the reaction cyclo[C(CH2)CCCHCH(O)]* + O* → cyclo[C(CH)CCCHCH(O)]* + OH* on Ir(100) / harmonic transition-state theory on r²SCAN+rVV10//rev-vdW-DF2 (remark: the same calculation in rev-vdW-DF2 missed its lab check on barriers) / log10 of the forward reaction rate per site in s⁻¹ at unit coverages and 200 °C: 1.2 / log10 of the forward reaction rate per site in s⁻¹ at unit coverages and 300 °C: 3.2 / log10 of the forward reaction rate per site in s⁻¹ at unit coverages and 400 °C: 4.6 / log10 of the reverse rate constant in s⁻¹ at 300 °C, per site at unit coverages: 4.4
elementary step MoHF₄* + H* → MoF₄* + H₂* on Mo(110) / harmonic transition-state theory on rev-vdW-DF2 (remark: this method missed its lab check on barriers; only an estimate, as no saddle converged) / log10 of the forward reaction rate per site in s⁻¹ at unit coverages and 200 °C: 7.3 / log10 of the forward reaction rate per site in s⁻¹ at unit coverages and 300 °C: 8.3 / log10 of the forward reaction rate per site in s⁻¹ at unit coverages and 400 °C: 9.0 / log10 of the reverse rate constant in s⁻¹ at 300 °C, per site at unit coverages: 11.9
reaction Rh(Me-amd)(CO)2* → Rh(CO)2* + Me-amd* on Rh(111) precovered with 1.9 Me-amd per nm², 1.57 nm² cell, Me-amd: N,N'-dimethylacetamidinate / harmonic transition-state theory on rev-vdW-DF2 (remark: this method missed its lab check on clean surfaces' barriers; the saddle has no imaginary mode on a rigid slab; the saddle is mainly another motion than the bond's breaking; may be too fast, as any rise to the separated fragments isn't counted) / log10 of the rate constant of the forward reaction in s⁻¹ at 200 °C: 11.6 / log10 of the rate constant of the forward reaction in s⁻¹ at 300 °C: 11.8 / log10 of the rate constant of the forward reaction in s⁻¹ at 400 °C: 11.9 / log10 of the reactive sticking coefficient at 300 °C, neglecting site blocking by the layer: 0.0
reaction Ru(dmpd)2* → Ru(dmpd)* + dmpd* on Ru(0001) precovered with 0.6 dmpd per nm², 1.59 nm² cell, dmpd: 2,4-dimethylpentadienyl / harmonic transition-state theory on r²SCAN+rVV10//rev-vdW-DF2 (remark: the same calculation in rev-vdW-DF2 missed its lab check on clean surfaces' barriers; the path may rise further; only an estimate, as no saddle converged; may be too fast, as any rise to the separated fragments isn't counted) / log10 of the rate constant of the forward reaction in s⁻¹ at 200 °C: 1.4 / log10 of the rate constant of the forward reaction in s⁻¹ at 300 °C: 3.5 / log10 of the rate constant of the forward reaction in s⁻¹ at 400 °C: 5.0